Computed values

Calculations on Cu24As7PoS31Br (space group Cm) with r2SCANh yield a density of 4.67 g/cm³. With DFT-r2SCAN, we obtain for CsRbGa2O(BO3)2 (space group C2221) a density of 3.39 g/cm³, an energy above competing phases of 40 meV/atom and a cohesive energy of 5.32 eV/atom. With DFT-r2SCAN, we obtain for YSc3C3 (space group No. 161) a density of 4.27 g/cm³, an energy above competing phases of 45 meV/atom and a cohesive energy of 6.12 eV/atom. Calculations on Sn5O6 (space group No. 14) with r2SCAN+rVV10 yield a density of 6.05 g/cm³, an energy above competing phases of 38 meV/atom and a cohesive energy of 4.69 eV/atom.